First-principles data

At the MACE-MPA-0 (machine-learned potential) level, Pb<sub>6</sub>CdSTe<sub>6</sub> [R3m] (biaxially strained by -1.5% in the (0001) plane) shows a lowest zone-center optical phonon frequency (negative if imaginary) of 19.83 1/cm. According to SevenNet-l3i5 (machine-learned potential), γ′-tetranickel nitride has a lowest zone-center optical phonon frequency (negative if imaginary) of -82.53 1/cm. According to r2SCAN+D4, BaHBrCl [Pm] (biaxially strained by -1% in the (001) plane) has a lowest zone-center optical phonon frequency (negative if imaginary) of 48.10 1/cm, a ⟨ε<sub>∞</sub>⟩ of 3.030 and an orientationally averaged refractive index in the long-wavelength limit of 1.741. At the rVV10 level, W<sub>3</sub>TiSe<sub>4</sub>Te<sub>4</sub> [Pmm2] shows a lowest zone-center optical phonon frequency (negative if imaginary) of 19.38 1/cm. At the GGA-PBEsol level, Pd4GeSi [P4mm] shows a lowest zone-center optical phonon frequency (negative if imaginary) of 72.79 1/cm, an ab-plane electron-phonon resistivity at 300 K of 23.65 μΩ cm, a phonon-limited resistivity along the c axis at 300 K of 29.07 μΩ cm, an electron-phonon mass enhancement parameter λ of 0.219 and a mean free path of electrons at 300 K of 14.44 nm. At the r²SCAN level, K<sub>2</sub>AcYSe<sub>4</sub> [P2/m] shows a lowest zone-center optical phonon frequency (negative if imaginary) of 58.80 1/cm, a ⟨ε<sub>∞</sub>⟩ of 4.714 and an orientationally averaged refractive index in the long-wavelength limit of 2.171. At the r²SCAN level, strontium selenate [I4<sub>1</sub>/amd] shows a lowest zone-center optical phonon frequency (negative if imaginary) of 64.47 1/cm, an average κ<sub>L</sub> at 300 K of 4.951 W/mK, a κ<sub>L</sub> (⊥ c, 300 K) of 3.734 W/mK, a lattice thermal conductivity κ<sub>L</sub> along c at 300 K of 7.384 W/mK and an average lattice thermal conductivity of the isotopically pure crystal at 300 K of 4.987 W/mK. At the GGA-PBEsol level, Ga<sub>2</sub>Al<sub>2</sub>BSb<sub>5</sub> [R3m] shows a lowest zone-center optical phonon frequency (negative if imaginary) of 34.46 1/cm.